Calculated properties

At the r2SCAN level, a (100)-oriented surface of intermetallic LaGa<sub>2</sub>Al<sub>4</sub> in Cmmm, orthorhombic (4.2 Å thin film) (remark: doubtful) shows a density of states within about 0.2 eV of the Fermi level of 0.393 states/eV per atom.

According to TASK, Ga<sub>2</sub>PSb in Pmc2<sub>1</sub>, orthorhombic has a calculated band gap of 1.02 eV.

At the PBEsol level, aluminum nitride (AlN) in F-43m, cubic shows a shear modulus (Hill average) of 118.8 GPa, a Young's modulus (Hill average) of 297.5 GPa, an elastic constant C11 of 286.1 GPa, an elastic constant C12 of 157.4 GPa, an elastic constant C44 of 178.9 GPa and a Poisson's ratio (Hill average) of 0.253. In the lab, AlN (P63mc) shows a shear modulus of 131 GPa and a Poisson's ratio of 0.237 (ceramic). In the lab, AlN (phase not stated) shows a Young's modulus of 310 GPa (ceramic, liquid-phase sintered).

According to PBEsol, intermetallic CrPt<sub>7</sub> in Fm-3m, cubic has a bulk modulus of 269 GPa.